DFT results

r²SCAN run on Ba8Mg2Ag [C2/m] finished: unscreened plasma frequency = 1.03 eV, root-mean-square Fermi velocity = 1.60 ×10⁵ m/s, λ × ρ0 = 80.3 ×10⁻¹⁶ Ω m², lowest free-carrier plasma energy = 0.99 eV, largest principal plasma frequency = 1.06 eV, ρ0λ along the best axis = 76.0 ×10⁻¹⁶ Ω m²
r²SCAN+SOC run on Cd3MnI8 [R-3m] finished: orbital magnetic moment of manganese with spins along [−1 1 −0.10] = 0.026 μ_B, orbital magnetic moment of manganese with spins along [110] = 0.026 μ_B